DFT results

| formula | symmetry | functional | formation energy relative to the convex hull [meV/atom] | energy of cohesion [eV atom⁻¹] | ρ [g/cm^3] |
|---|---|---|---|---|---|
| monoclinic C<sub>14</sub>H<sub>17</sub>NO<sub>2</sub> | P2<sub>1</sub> | r2SCAN+rVV10 | 150 | 4.83 | 1.33 |